Computed values

r2SCAN run on Ta2SbSe2 (space group P21/m, #11), (1 0 -1) facet (remark: on (10−1), next to Sb and Ta) finished: dissociative adsorption barrier of gas-phase H2 (r2SCAN) = 0.82 eV, Ea(H2* dissociation, r2SCAN) = 0.97 eV, ETS(H2 dissociation, r²SCAN) = 0.82 eV
r2SCAN run on rhombohedral Ca3SiO5 (space group R3m) finished: volumetric mass density = 3.09 g/cc, E_compound − E_competing phases = 52 meV/atom, atomization energy per atom = 6.04 eV atom⁻¹; vs experimental value: density = 3.139 g/cm³ (hatrurite, 298 K)
r2SCAN+rVV10 run on TlZn2Cl5 (thallium zinc chloride) (space group Fd-3m, #227) finished: net magnetization = 0.00 μ_B/atom
a fit to the RPA's screening (on r2SCAN's bands) run on Li2AcInSe4 (lithium actinium indium selenide) (space group I-42m, #121) finished: screening parameter = 1.19 Å⁻¹